* PtAgCu6 [No. 123]: DFT-HSE06 near-Fermi-level density of states (DOS, window half-width ≈ 0.4 eV) 0.180 states/eV per atom
* Sn2Si3 [No. 8], neutral hydrogen interstitial, supercell size: 30 atoms, chemical potential limit: Si-rich: MACE-MPA-0 (machine-learned potential) formation enthalpy 0.64 eV
* Au3Sn2 [No. 43]: MACE-MPA-0 (machine-learned potential) formation enthalpy -0.11 eV/atom
* InGa6As7 [No. 146], neutral gallium-site vacancy (site 2 of 2), 28-atom supercell, referenced to the pure elements: DFT (LDA) (remark: doubtful: it includes the strain energy of another functional's geometry) formation enthalpy 3.48 eV
* Zr2IrP [No. 11], (010) surface plane, 7.6 Å thick film: DFT-PBEsol work function 3.86 eV
* zircon lutetium orthovanadate: MS-PBEl (remark: doubtful: it includes the strain energy of another functional's geometry) formation enthalpy -2.92 eV/atom
* Sn2AsTe [No. 164]: DFT-PBEsol near-Fermi-level density of states (DOS, window half-width ≈ 0.4 eV) 0.451 states/eV per atom
* V6Ga2C [No. 139]: TASK (remark: doubtful: the average over energy may be far from the value at the Fermi level itself, and can even change the other way) near-Fermi-level density of states (DOS, window half-width ≈ 0.4 eV) 0.687 states/eV per atom
* TaPdCu4 [F-43m], neutral Pd vacancy, 24-atom cell, from the pure elements: DFT-r2SCAN formation enthalpy 3.30 eV
* Ge3SiC [No. 8], carbon-site nitrogen (next to 3 Ge and 1 Si), 1 out of 6: DFT-r2SCAN substitution energy -0.17 eV
* cobalt(II) selenide [No. 166], sheet, layer count 2: rVV10 work function 4.53 eV
* Ga3Al3P4As2 [No. 8], neutral phosphorus-site vacancy (site 2 of 4), cell size N_atoms = 36: DFT-HSE06 (remark: doubtful: a missing or small moment may come from starting with too little spin, or none) calculated max. energy gap near E_F 0.994 eV, calculated ε(lowest unoccupied) − ε(highest occupied) 0.000 eV, total spin moment per cell 0.000 Bohr magnetons, largest atomic spin magnetic moment 0.000 Bohr magnetons
* MgCd3Hg2Te6 [P3m1]: DFT-HSE06 calculated max. energy gap near E_F 0.852 eV, calculated ε(lowest unoccupied) − ε(highest occupied) 0.852 eV
* Sc2MnTeO8 [No. 65], neutral antisite manganese on the scandium sublattice, cell size N_atoms = 24: DFT-r2SCAN total spin moment per cell 10 Bohr magnetons, largest atomic spin magnetic moment 3.269 Bohr magnetons
* RuPt12Pd3 [P4/mmm], Ni substituting for Pt (site 4 of 5), 1 in 24: DFT-PBEsol (remark: doubtful) substitution energy 0.05 eV
* monoclinic silver(I) carbonate, carbon-site cobalt, 1 out of 6: r2SCAN+rVV10 (remark: doubtful: the moment doesn't fit the electron count, so bands are partly filled on this k-mesh) total spin moment per cell 4 Bohr magnetons, largest atomic spin magnetic moment 2.724 Bohr magnetons